Calculated properties

compound; case; theory; remark; result
amorphous InGaZnO_x (In/Ga/Zn molar ratio 2/1/3); "O atom (bonded to 2 In and 2 Zn; 3.08 Å from the defect) at an O vacancy holding one H (charge -1; as H on metal; the missing O was bonded to 2 In and 2 Zn; nearest metals Zn at 1.5 Å, In at 1.7 Å, Zn at 2.1 Å, In at 2.5 Å and In at 3.5 Å)"; LAK on r²SCAN geometries; "such values missed their lab check; a learned potential made the glass; it may ionize in a larger cell; metals trap two of the electrons, and in HSE06 such forms are almost never as stable as charge +1; the sign means little, as η is near 1"; electric quadrupole coupling constant C_Q of the O-17 nucleus 2.17 MHz
(CH3)3CN ligand loss, Mo((CH3)3CN)2(N(CH3)2)2(ads) → Mo((CH3)3CN)(N(CH3)2)2(ads) + (CH3)3CN(ads), on Mo(321) with 7.8 H atoms/nm² preadsorbed; supercell area of 1.67 nm²; RPBE//rev-vdW-DF2; -; saddle-point energy with respect to the gaseous reactant 0.24 eV